Computed values

| formula | symmetry | system | functional | remark | result |
|---|---|---|---|---|---|
| bixbyite In<sub>2</sub>O<sub>3</sub> | - | P<sub>O</sub>, charge state +1, P relaxed off-center | HSE06 hybrid DFT | - | on-site force constant of P along the softest direction 10.4 eV/Å²; on-site force constant of P along the intermediate principal axis 22.1 eV/Å²; P self-force constant along the stiffest principal axis 26.7 eV/Å² |
| zinc-blende AlP | F-43m | - | r2SCAN meta-GGA | - | direction-independent on-site spring constant k of phosphorus 12.5 eV/Å² |
| 3C-SiC | - | P<sub>i</sub>, charge state +5 | HSE06 hybrid DFT | - | on-site force constant of P along the softest direction 20.2 eV/Å²; on-site force constant of P along the intermediate principal axis 34.7 eV/Å²; P self-force constant along the stiffest principal axis 37.1 eV/Å² |
| rutile GeO2 | P42/mnm | P on Ge's site, charge +1 | GGA-PBEsol | - | on-site force constant of P along the softest direction 19.6 eV/Å²; on-site force constant of P along the intermediate principal axis 29.2 eV/Å²; P self-force constant along the stiffest principal axis 37.1 eV/Å² |
| GaAs | - | P<sub>Ga</sub>, charge state +1, 1 unpaired electron | GGA-PBEsol | from a small supercell, whose images affect the defect strongly | on-site force constant of P along the softest direction 8.2 eV/Å²; on-site force constant of P along the intermediate principal axis 8.2 eV/Å²; P self-force constant along the stiffest principal axis 8.9 eV/Å² |
| c-BAs | - | P<sub>B</sub>, charge state +1, 1 unpaired electron | HSE06 hybrid DFT | rough, as its electronic state depends on the k-points | on-site force constant of P along the softest direction 14.9 eV/Å²; on-site force constant of P along the intermediate principal axis 14.9 eV/Å²; P self-force constant along the stiffest principal axis 16.4 eV/Å² |
| zincblende Ge<sub>0.5</sub>Si<sub>0.5</sub> | - | P<sub>Si</sub>, ordered cell, defect charge +1 | HSE06 hybrid DFT | - | direction-independent on-site spring constant k of phosphorus 12.3 eV/Å² |
| ZnInGaO<sub>4</sub> | R3m | P<sub>Ga</sub>, ordered cell, defect charge +2 | HSE06 hybrid DFT | its small supercell probably lowers the symmetry | on-site force constant of P along the softest direction 20.2 eV/Å²; on-site force constant of P along the intermediate principal axis 53.2 eV/Å²; P self-force constant along the stiffest principal axis 53.4 eV/Å² |
| alpha-Ga2O3 | R-3c | P on Ga's site, neutral | r2SCAN meta-GGA | - | on-site force constant of P along the softest direction 24.2 eV/Å²; on-site force constant of P along the intermediate principal axis 24.3 eV/Å²; P self-force constant along the stiffest principal axis 24.3 eV/Å² |
| α-Al<sub>2</sub>O<sub>3</sub> | R-3c | P<sub>Al</sub>, electrically neutral | GGA-PBEsol | - | on-site force constant of P along the softest direction 18.6 eV/Å²; on-site force constant of P along the intermediate principal axis 18.6 eV/Å²; P self-force constant along the stiffest principal axis 20.3 eV/Å² |
| zinc-blende BP | F-43m | - | r2SCAN meta-GGA | - | direction-independent on-site spring constant k of phosphorus 23.3 eV/Å² |
| AlN | - | P<sub>Al</sub>, charge state +2 | r2SCAN meta-GGA | - | on-site force constant of P along the softest direction 38.8 eV/Å²; on-site force constant of P along the intermediate principal axis 40.2 eV/Å²; P self-force constant along the stiffest principal axis 40.2 eV/Å² |
| ZnO | - | P<sub>Zn</sub>, charge state +3 | HSE06 hybrid DFT | - | on-site force constant of P along the softest direction 55.2 eV/Å²; on-site force constant of P along the intermediate principal axis 57.0 eV/Å²; P self-force constant along the stiffest principal axis 57.0 eV/Å² |
| AlAs | - | P<sub>Al</sub>, charge state +2 | r2SCAN meta-GGA | - | direction-independent on-site spring constant k of phosphorus 11.3 eV/Å² |
| zincblende BN | - | P<sub>B</sub>, charge state +1, 1 unpaired electron | GGA-PBEsol | - | on-site force constant of P along the softest direction 29.9 eV/Å²; on-site force constant of P along the intermediate principal axis 52.8 eV/Å²; P self-force constant along the stiffest principal axis 52.8 eV/Å² |
| MgO | - | P<sub>O</sub>, charge-neutral, 1 unpaired spin | GGA-PBEsol | sensitive to a small gap between the defect's levels | on-site force constant of P along the softest direction 16.8 eV/Å²; on-site force constant of P along the intermediate principal axis 20.7 eV/Å²; P self-force constant along the stiffest principal axis 20.7 eV/Å² |